| Compound | Symmetry | Theory | Result |
|---|---|---|---|
| monoclinic NaBaMnCl6 | #5 | r2SCAN+U+rVV10 | nearest neighbours (Mn–Cl) 2.32 Å; nearest neighbours (Na–Cl) 2.67 Å; nearest neighbours (Ba–Cl) 3.02 Å |
| tetragonal Ce2BiSbSe2 | #115 | r2SCAN+rVV10 | sizes of spin moments (with spin-orbit coupling, Ce) 0.99 μB |